Calculated properties

Within r2SCAN+rVV10, the reaction Hf(NMe2)4 → Hf(NMe2)3* + NMe2* (dissociative adsorption) on bare Ta(110) facet (1.23 nm² cell) is found to have a Bader charge of the reacting Ta atom at the transition state of 0.04 e, a Bader charge of the reacting Hf atom at the transition state of 1.93 e and a Bader charge of the reacting N atom at the transition state of -1.28 e.